| compound | symmetry | system | method | result |
|---|---|---|---|---|
| SnTe5 | - | (100)-oriented slab, ~11 Å thick, outermost Te replaced by Se | LDA | work function 5.68 eV |
| CaMnAsH | P4/nmm | - | r2SCAN | net moment 1.09 μB per atom |